r2SCAN run on amorphous In-Ga-Zn oxide (In:Ga:Zn = 2:1:2), O atom (bonded to 1 In and 3 Zn; 3.45 Å from the defect) at interstitial H (charge -1; as a hydroxyl; nearest metals Zn at 2.5 Å, In at 2.8 Å, In at 3.0 Å, In at 3.1 Å and Zn at 3.2 Å) (remark: not checked against measurements; a learned potential made the glass; metals trap two of the electrons, and in HSE06 such forms are almost never as stable as charge +1; without the cell's charged background, about 0.2 eV higher per unit of positive charge; with the core hole its sign may differ) finished: initial-state O 1s binding energy relative to the average for oxygen in the defect-free film = 0.29 eV, initial-state O 1s core-level binding energy shift relative to the same atom in the defect-free structure = -0.19 eV
B3LYP-D4/C-PCM with 12 explicit outer waters run on [Cu(C6H15NO3)(H2O)]²⁺ complex in water, trigonal bipyramidal, doublet, ligand bound by 3 alcohol OH and 1 amine N, protonated at coordinated alcohol O ×3; ligand, in any protonation state: triethanolamine finished: mean copper–amine nitrogen bond length = 2.030 angstrom, average Cu–alcohol OH distance = 2.097 angstrom, average Cu–OH₂ bond length = 1.956 angstrom, number of solute–H···OH₂ hydrogen bonds to the outer waters = 5, H-bond count with outer waters (solute as acceptor) = 3
LAK on r2SCAN geometries run on amorphous oxide of In and Zn in the atomic ratio 1:5, Zn atom (bonded to 4 O at 1.96 to 2.03 Å), defect-free quenched configuration #5 (remark: such values missed their lab check; a learned potential made the glass; the sign means little, as η is near 1) finished: C_Q(⁶⁷Zn) = 7.4 MHz
r2SCAN+rVV10 run on MFM capacitor at V = 0 (film: Pca21 ZrO2 (001), both electrodes: Mo (110)), 8 cation planes thick, bcc Mo strained to fit the film, abrupt single-domain model, polarization counted from cubic fluorite, with 1/2 H added for each outermost cation at its top interface, polarized away from the top interface, planes counted from the interface that the polarization points away from (remark: not checked against measurements) finished: layer-resolved density of states at EF for cation layer 1 = 0.083 per eV per cation, layer-resolved density of states at EF for cation layer 2 = 0.0056 per eV per cation, layer-resolved density of states at EF for cation layer 3 = 0.00027 per eV per cation, layer-resolved density of states at EF for cation layer 4 = 2.3e-05 per eV per cation, layer-resolved density of states at EF for cation layer 5 = 4.8e-05 per eV per cation, layer-resolved density of states at EF for cation layer 6 = 0.00062 per eV per cation